## BaIn2Pt [Cmcm, No. 63], after r2SCAN structural relaxation, unit cell with a < c < b
LAK results
areal ballistic conductance for transport normal to the (111) plane: 0.334 ×10¹⁵ S/m²

## YPd2Ge [Pnma], r2SCAN structure, axes c < b < a
LAK results
areal ballistic conductance for transport normal to the (111) plane: 0.221 ×10¹⁵ S/m²